Simulation summary

Task: estimate the r2SCAN meta-GGA result for tetragonal Y<sub>3</sub>Rh<sub>2</sub>B<sub>2</sub>N<sub>3</sub> (I4/mmm, tetragonal).
Answer: unscreened intraband plasma energy 3.09 eV, unscreened plasma energy (minimum over polarisation directions) 2.74 eV, lowest plasmon energy 12.31 eV, solar absorptance of an opaque sample 57 %, T<sub>lum</sub> (film thickness 10 nm) 49 % and width of the photon-energy range with hyperbolic dispersion 0.00 eV

Task: estimate the r2SCAN meta-GGA result for Ba2Rh12Si7 (P-6).
Answer: unscreened intraband plasma energy 2.03 eV, unscreened plasma energy (minimum over polarisation directions) 1.63 eV, lowest plasmon energy 18.38 eV, −ε<sub>1</sub>/ε<sub>2</sub> at 633 nm 0.03, solar absorptance of an opaque sample 42 % and T<sub>lum</sub> (film thickness 10 nm) 23 %

Q: What does r2SCAN meta-GGA give for CoNi2 (I4/mmm)?
A: The unscreened intraband plasma energy is 7.11 eV, the unscreened plasma energy (minimum over polarisation directions) is 6.56 eV, the lowest plasmon energy is 11.76 eV, the −ε<sub>1</sub>/ε<sub>2</sub> at 633 nm is 0.42, the solar absorptance of an opaque sample is 28 % and the T<sub>lum</sub> (film thickness 10 nm) is 18 %.

Task: estimate the r2SCAN meta-GGA result for cubic Ca<sub>3</sub>AlN (Pm-3m, cubic).
Answer: unscreened intraband plasma energy 3.73 eV, lowest plasmon energy 6.35 eV, solar absorptance of an opaque sample 60 %, T<sub>lum</sub> (film thickness 10 nm) 65 % and absorptive part ε<sub>2</sub> of the interband dielectric function averaged from 800 to 2500 nm 6.2

Q: What does r2SCAN meta-GGA give for Ni2IrGa (P4/mmm)?
A: The unscreened intraband plasma energy is 5.20 eV, the unscreened plasma energy (minimum over polarisation directions) is 5.06 eV, the lowest plasmon energy is 18.18 eV, the −ε<sub>1</sub>/ε<sub>2</sub> at 633 nm is 0.10, the solar absorptance of an opaque sample is 35 % and the T<sub>lum</sub> (film thickness 10 nm) is 20 %.

Task: estimate the r2SCAN meta-GGA result for monoclinic Y<sub>2</sub>Ni<sub>2</sub>Ir (C2/c, monoclinic).
Answer: unscreened intraband plasma energy 2.44 eV, unscreened plasma energy (minimum over polarisation directions) 2.07 eV, lowest plasmon energy 11.82 eV, solar absorptance of an opaque sample 41 %, T<sub>lum</sub> (film thickness 10 nm) 20 % and width of the photon-energy range with hyperbolic dispersion 0.00 eV

Q: What does r2SCAN meta-GGA give for CuV2S4 (Fd-3m)?
A: The unscreened intraband plasma energy is 1.16 eV, the solar absorptance of an opaque sample is 65 %, the T<sub>lum</sub> (film thickness 10 nm) is 45 % and the absorptive part ε<sub>2</sub> of the interband dielectric function averaged from 800 to 2500 nm is 10.

Q: What does r²SCAN+rVV10 give for tetragonal Ag<sub>3</sub>GeTe<sub>4</sub> (I-42m, tetragonal)?
A: The unscreened intraband plasma energy is 2.71 eV, the unscreened plasma energy (minimum over polarisation directions) is 2.66 eV, the lowest plasmon energy is 13.41 eV, the solar absorptance of an opaque sample is 69 %, the T<sub>lum</sub> (film thickness 10 nm) is 66 % and the width of the photon-energy range with hyperbolic dispersion is 0.00 eV.